DFT results

crystal  system  theory  remark  projectile–F distance of closest approach [Å]  projectile–Si distance of closest approach [Å]  largest kinetic energy acquired by a recoiling Si atom of the target [eV]  largest kinetic energy acquired by a recoiling F atom of the target [eV]
surface obtained by adding 13.5 F atoms per nm² to pristine Si(100) with tilted dimers in p(2×2) order  one impact of a neutral 25 eV Kr atom, 0° incidence (along the normal), aimed 0.1 Å from the top Si atom, passing an F 0.8 Å above the top at 1.30 Å and another F 0.6 Å above the top at 1.50 Å, slab temperature 0 K  r²SCAN molecular dynamics  one trajectory, not a mean  2.00  1.75  7.07  3.29